When GeO2 (phase not stated) is measured, the formation enthalpy is -580 kJ/mol (298 K). r²SCAN gives α-PbO2-type GeO2 in Pbcn an E_f of -1.78 eV/atom. r2SCANh predicts that NbSb3O7 in P-1 has an E_f of -1.83 eV/atom. r2SCAN+rVV10 gives TmInN₂ in R3̄m an E_f of -1.11 eV/atom. r²SCAN predicts that Sr₄Ga₂Al₃Ge₁₈ in P23 has an E_f of -0.25 eV/atom. r²SCAN predicts that MAX-phase Ti₂GaC has an E_f of -0.85 eV/atom. r²SCAN gives ScZr₃Ru₄ in Im3̄m an E_f of -0.75 eV/atom. r²SCAN gives chalcopyrite BeSnAs2 in I-42d an E_f of -0.25 eV/atom. r²SCAN gives Ir₆Pb₂Bi₃S₂ in R3̄m an E_f of 0.09 eV/atom. r²SCAN gives Mn₂Ru₆N in P3̄m1 an E_f of -0.13 eV/atom. r²SCAN predicts that ZnTa2O6 in P42/mnm has an E_f of -2.79 eV/atom. PBEsol gives Zr₃InN in Pm3̄m an E_f of -0.97 eV/atom. r²SCAN gives Sc₂Si₃ in Fdd2 an E_f of -0.60 eV/atom. r²SCAN gives Ba₂AgSc₂Ge₂VO₁₂ in I4₁/acd an E_f of -2.65 eV/atom. r²SCAN predicts that SiP₃H in R3 has an E_f of 0.02 eV/atom. r²SCAN predicts that Ni₄SiB in P2₁/m has an E_f of -0.36 eV/atom. PBEsol predicts that Ta₅As₄Se in P6̄m2 has an E_f of -0.59 eV/atom. r2SCAN+rVV10 predicts that Hf4Be2GeSiTe2 in Pmm2 has an E_f of -0.78 eV/atom. r2SCAN+rVV10 predicts that (NO)(BF4) in Pnma has an E_f of -2.07 eV/atom. r²SCAN predicts that Sc₃ZrTc₈ in P3m1 has an E_f of -0.34 eV/atom. rev-vdW-DF2 predicts that SbAs9Cl26 in P1 has an E_f of -0.80 eV/atom. r2SCAN+U+rVV10 predicts that CuNOF₄ in I4cm has an E_f of -1.08 eV/atom. r²SCAN predicts that SrPbHg₆Ti₈O₂₄ in R3̄ has an E_f of -2.34 eV/atom. r2SCAN+rVV10 predicts that NaBr₂Cl in Pnma has an E_f of -1.02 eV/atom. r²SCAN gives Hf₃Zr₂C₂ in Cm an E_f of -0.65 eV/atom.